Within PET-OMAD-S (machine-learned potential), Heusler YAu<sub>2</sub>In is found to have a shear modulus (Hill average) of 25.55 GPa, a Young's modulus (Hill average) of 70.62 GPa, an elastic constant C11 of 120.5 GPa, an elastic constant C12 of 89.71 GPa, an elastic constant C44 of 35.89 GPa and a Poisson's ratio (Hill average) of 0.382.